First-principles data

BaIn4Ga3 in #123 by r2SCAN -> avg. Bader vol. (Ba) 28.2 Å3, avg. Bader vol. (In) 26.6 Å3, avg. Bader vol. (Ga) 23.4 Å3
Sc2Te2S2O13 in #2 by r2SCAN -> DOS effective mass m_d* of the conduction band 2.7 m_e, electron effective density of states (Nc) at 300 K 1.1e+20 cm⁻³, energy separation between the two lowest conduction bands 0.34 eV, hole eff. mass 9.1 m_e, density of states effective mass of holes 8.2 m_e, effective density of states at the valence band edge at 300 K 5.9e+20 cm⁻³
Zr4NbNi4P4 in I4/m by r2SCAN -> elastic constant C16 3.5 GPa
TlYbS2 in #166 by r2SCAN -> avg. Bader charge (Tl) 0.63 e, avg. Bader charge (Yb) 1.84 e, avg. Bader charge (S) -1.23 e
BaCuGa3 in Cmcm by r2SCAN -> free-carrier plasma frequency 4.94 eV, r.m.s. Fermi speed 7.50 ×10⁵ m/s, bulk resistivity × electron mean free path 15.9 ×10⁻¹⁶ Ω m², min. plasma freq. 4.38 eV, largest principal plasma frequency 5.58 eV, resistivity × MFP along the best axis 12.7 ×10⁻¹⁶ Ω m²
NaMgPuCl6 in #163 by r2SCAN+U -> magnetization 0.24 T
barium trisulfide in #18 by r2SCAN+rVV10 -> conduction-band effective mass 0.46 m_e
HfNiPt6 in P4/mmm by r2SCAN -> avg. Bader charge (Hf) 2.00 e, avg. Bader charge (Ni) 0.56 e, avg. Bader charge (Pt) -0.43 e
Y2RhAs2 in #194 by r2SCAN -> free-carrier plasma frequency 3.12 eV, r.m.s. Fermi speed 3.75 ×10⁵ m/s, bulk resistivity × electron mean free path 23.9 ×10⁻¹⁶ Ω m², min. plasma freq. 0.61 eV, largest principal plasma frequency 3.80 eV, resistivity × MFP along the best axis 16.2 ×10⁻¹⁶ Ω m²
Mg2Pt5Si3 in #36 by r2SCAN -> Pt 5d electron count per atom (filled states) 9.1, barycentre of the filled part of the Pt 5d band referenced to the Fermi energy -4.23 eV, Si 3p electron count per atom (filled states) 3.0, barycentre of the filled part of the Si 3p band referenced to the Fermi energy -4.96 eV
YbPtIn4 in #63 by r2SCAN -> elastic shear modulus 29.1 GPa, E-modulus 76.8 GPa, Poisson coefficient 0.32, D_calc 9.86 g/cm3, incompressibility K 71.4 GPa, elastic anisotropy index Aᵁ 1.1
FePaSi2O8 in #119 by r2SCAN+U -> formation energy per atom -2.96 eV/atom
KNaNpBr6 in #163 by r2SCAN+U -> magnetic moment per atom 0.33 μB per atom
Ca2Pd2Sn in Fdd2 by r2SCAN -> spectral reflectance R(λ) at 450 nm 51 %, spectral reflectance R(λ) at 550 nm 55 %, spectral reflectance R(λ) at 633 nm 61 %, spectral reflectance R(λ) at 650 nm 61 %
In11Sn in #191 by r2SCAN -> In 5s PDOS at E_F (states/eV/In atom) 0.12, In 5p PDOS at E_F (states/eV/In atom) 0.31, Sn 5s PDOS at E_F (states/eV/Sn atom) 0.094, Sn 5p PDOS at E_F (states/eV/Sn atom) 0.54
CuIn5 in P4/mmm by r2SCAN -> spectral reflectance R(λ) at 450 nm 89 %, spectral reflectance R(λ) at 550 nm 89 %, spectral reflectance R(λ) at 633 nm 88 %, spectral reflectance R(λ) at 650 nm 87 %
Co2PaReO8 in #65 by r2SCAN+U -> minimum Re–O interatomic distance 1.84 angstrom, minimum Pa–O interatomic distance 2.00 angstrom, minimum Co–O interatomic distance 2.04 angstrom
CaPt(PO4)2 in P-3 by r2SCAN -> distance to the convex hull 62 meV per atom, crystal binding energy relative to isolated atoms 5.24 eV/atom, D_calc 5.10 g/cm3, SOC-corrected formation energy -2.145 eV/atom
Pt2GaSn in #62 by r2SCAN -> absorption cross section per unit volume of a small sphere in water from 400 to 700 nm 18 μm²/μm³, absorption cross section per unit volume of a small sphere in water from 700 to 1350 nm 7.0 μm²/μm³
SbSeCl in #62 by r2SCAN+rVV10 -> distance to the convex hull 0.0 meV per atom, crystal binding energy relative to isolated atoms 2.93 eV/atom, D_calc 4.99 g/cm3, SOC-corrected formation energy -0.655 eV/atom
Ta3Mo4 in R-3m by r2SCAN -> avg. Bader vol. (Ta) 15.6 Å3, avg. Bader vol. (Mo) 17.2 Å3
CuGa6Sb7Te8Cl24 in #2 by r2SCAN+SOC -> hole-band spin splitting 0.00 meV, α (VB spin splitting) 0.00 eV Å, conduction-band spin splitting 0.00 meV, spin-splitting strength α in the conduction band 0.00 eV Å
V5Mo2 in C2/m by r2SCAN -> Im ε_inter at ħω = 3 eV 22, Im ε_inter at ħω = 5 eV 12
Ba2Ni3F10 in #12 by r2SCAN+U -> B/G ratio 2.31, longitudinal speed of sound 4.90 km/s, v_t 2.57 km/s, average sound velocity 2.87 km/s, Debye temperature 360 K, minimum lattice thermal conductivity 0.99 W/(m·K)